r²SCAN gives Ag2CdGeO3Se [Cm] a mean distance from the O site to its 4 nearest neighbours of 2.201 Å.